crystal  space group  system  functional  remark  result
MgAg4Al2  R-3m  -  OFR2  -  density of states within about 0.4 eV of the Fermi level 0.279 states/eV per atom
V2CoOs  P4/mmm  -  HSE06  -  density of states within about 0.4 eV of the Fermi level 0.484 states/eV per atom; spin polarisation near the Fermi level 74.23 %; largest spin moment on one atom 1.797 μB
Zr2GaN  R3m  -  r²SCAN-L  -  density of states within about 0.4 eV of the Fermi level 0.389 states/eV per atom
LaZn2In  Pmma  -  r2SCAN  -  density of states within about 0.4 eV of the Fermi level 0.413 states/eV per atom
AgCu5Zn4  P4/mmm  Au substituting for Ag, 1 in 4  AM05  doubtful  density of states within about 0.4 eV of the Fermi level 0.232 states/eV per atom
SrAl12  I4/mmm  neutral Sr vacancy, 52-atom cell  PBEsol  -  density of states within about 0.4 eV of the Fermi level 0.420 states/eV per atom
SrAgCu2Sb2  P-3m1  -  HSE06  -  density of states within about 0.4 eV of the Fermi level 0.359 states/eV per atom
La4SbTe7  P-4m2  P(Te) (site 2 of 5), 1 in 14  r2SCAN  -  density of states within about 0.4 eV of the Fermi level 0.183 states/eV per atom
Y2In5Sn  Pbam  -  WC  -  density of states within about 0.4 eV of the Fermi level 0.434 states/eV per atom
L11 PtCu  -  Sn(Pt), 25% Sn  vdW-DF-cx  -  density of states within about 0.4 eV of the Fermi level 0.329 states/eV per atom
WPd2  Immm  Vac(Pd)^{×}, 27-atom cell  r²SCAN-L  -  density of states within about 0.4 eV of the Fermi level 0.598 states/eV per atom
pyrite-type RuO2  -  Pd(Ru), 1 in 8  r²SCAN+SOC  -  density of states within about 0.4 eV of the Fermi level 0.478 states/eV per atom
Ni4CuIn  F-43m  neutral H interstitial, 24-atom cell  PBEsol  not the ground state; doubtful  density of states within about 0.4 eV of the Fermi level 0.946 states/eV per atom
V3Mn2ReCo3Pt3  P-1  -  PBEsol  doubtful  density of states within about 0.4 eV of the Fermi level 0.829 states/eV per atom; spin polarisation near the Fermi level -2.28 %; shear modulus (Hill average) 153.8 GPa; Young's modulus (Hill average) 382.8 GPa; highest zone-centre vibration of the computed cell 283.1 cm⁻¹; largest spin moment on one atom 2.172 μB
Ag14GaSn  Amm2  -  vdW-DF-cx  -  density of states within about 0.4 eV of the Fermi level 0.281 states/eV per atom
FeCoPd2P2  P-4m2  -  HSE12s  -  density of states within about 0.4 eV of the Fermi level 0.329 states/eV per atom
Mo2Re2S5Te3  Pm  -  r²SCAN+rVV10  -  density of states within about 0.4 eV of the Fermi level 0.401 states/eV per atom
Nb3Te4  P63/m  Mo substituting for Nb, 1 in 12  r2SCAN  -  density of states within about 0.4 eV of the Fermi level 0.382 states/eV per atom
ZrIrRhIn  I-4m2  Ni substituting for Ir, 1 in 8  HSE06  -  density of states within about 0.4 eV of the Fermi level 0.273 states/eV per atom
Ta2Mo3C2N3  P3m1  -  HSE06  doubtful  density of states within about 0.4 eV of the Fermi level 0.172 states/eV per atom
Ba2YCu4O8  Cmmm  -  AM05  -  density of states within about 0.4 eV of the Fermi level 0.294 states/eV per atom
MgZr9In2  P4/mmm  -  AM05  -  density of states within about 0.4 eV of the Fermi level 0.983 states/eV per atom
TiRu6Al5  I4/mmm  Vac(Ru)^{×} (next to 6 Al and 2 Ti), 24-atom cell  PBEsol  doubtful  density of states within about 0.4 eV of the Fermi level 0.646 states/eV per atom
Sb3Te2Se2  C2/m  S(Te), 25% S  LDA  -  density of states within about 0.4 eV of the Fermi level 0.390 states/eV per atom
Zr8ZnCd3O2  P1  -  PBEsol  -  density of states within about 0.4 eV of the Fermi level 0.805 states/eV per atom; energy of mixing from Zr4Zn2O and Zr4Cd2O in the C2/m structure 12.83 meV/atom
Sr3CaZn2  P4/mmm  Vac(Sr)^{×} (14-fold site), 24-atom cell  r2SCAN  -  density of states within about 0.4 eV of the Fermi level 0.881 states/eV per atom
Sc3ZnN2  P6_3/mmc  Al(Zn), 1 in 8  r2SCAN  -  density of states within about 0.4 eV of the Fermi level 0.443 states/eV per atom
Tc2P3  C2/m  Vac(Tc)^{×} (6-fold site), 30-atom cell  PBEsol  -  density of states within about 0.4 eV of the Fermi level 0.367 states/eV per atom
AgCuZnGeTe4  I-4  Cd(Zn), 1 in 5  r²SCAN+SOC  -  density of states within about 0.4 eV of the Fermi level 0.123 states/eV per atom
Pt2B  P63/mmc  Li substituting for Pt, 6.25% Li  r²SCAN+SOC  -  density of states within about 0.4 eV of the Fermi level 0.427 states/eV per atom
Ti3Pd2Al2  R-3m  Pd(Ti)^{×} (next to 6 Al, 4 Pd and 4 Ti), 28-atom cell  r²SCAN+D3(BJ)  -  density of states within about 0.4 eV of the Fermi level 0.556 states/eV per atom; spin polarisation near the Fermi level 17.35 %; net spin moment of the cell 12.15 μB; largest spin moment on one atom 1.212 μB
Zr5Te6  P-3m1  P(Te) (site 3 of 3), 1 in 18  OFR2  -  density of states within about 0.4 eV of the Fermi level 0.604 states/eV per atom